Computed values

According to r2SCAN, Ge$_{3}$Sc$_{5}$ (P6$_{3}$/mcm) (+3% isotropic strain within the (0001) plane) (remark: doubtful: the average over energy may be far from the value at the Fermi level itself, and can even change the other way) has a density of states within about 0.4 eV of the Fermi level of 0.650 states/eV per atom.

According to vdW-DF3-opt1, krypton (Kr) (R-3m) has a volume of 42.3 Å³ per atom.

According to LAK, BiCaO$_{6}$RaSc (F-43m) has a volume of 14.9 Å³ per atom.

At the HSE06+D3 level, C$_{3}$H$_{7}$NO$_{2}$ (P-1) (under 1 GPa) shows a lattice constant a of 4.795 Å, a lattice constant b of 7.056 Å, a density of 1.377 g/cm³, a mean distance to the nearest neighbour of 1.113 Å, a shortest distance from H to its first shell of neighbours of 1.013 Å and a longest distance from H to its first shell of neighbours of 1.091 Å.

At the PBEsol level, B$_{2}$Zr$_{3}$ (P4/mbm) shows a volume of 14.7 Å³ per atom.

According to HSE06, BiCaNSr$_{2}$ (P4/mmm) (remark: doubtful: it includes the strain energy of another functional's geometry) has a formation energy of -0.98 eV per atom.

At the r2SCAN level, As$_{4}$SSc$_{4}$Zn (R3m) (-0.5% axial strain in the [11-20] direction) (remark: doubtful) shows an electron effective mass of 3.63 electron masses.

According to rVV10, H$_{12}$NiTa$_{2}$ (P-1) has a formation energy of 0.15 eV per atom.

According to HSE06, HgS$_{4}$SnZn$_{2}$ (I-42m) has a lattice constant a of 5.703 Å, a lattice constant c of 12.02 Å, a density of 4.913 g/cm³, a mean distance to the nearest neighbour of 2.453 Å, a shortest distance from Zn to its first shell of neighbours of 2.382 Å and a longest distance from Zn to its first shell of neighbours of 2.382 Å.

At the MACE-MPA-0 (machine-learned potential) level, Cd$_{2}$GeSe$_{4}$ (I-42m) shows a shear modulus (Hill average) of 11.63 GPa, a Young's modulus (Hill average) of 30.22 GPa, an energy relative to the Aem2 structure of -61.29 meV/atom, a Poisson's ratio (Hill average) of 0.299, a longitudinal speed of sound in a polycrystal of 2.890 km/s and a transverse speed of sound in a polycrystal of 1.548 km/s.

According to PBEsol, AlCuHg$_{2}$Te$_{4}$ (Pmn2$_{1}$) (remark: doubtful: two programs disagree under PBEsol) has an extinction coefficient at 589 nm of 1.421.

According to BLYP, AgAl$_{2}$LiSe$_{4}$ (I-42m) has a lowest optical phonon at the zone centre (negative if imaginary) of 57.79 cm⁻¹.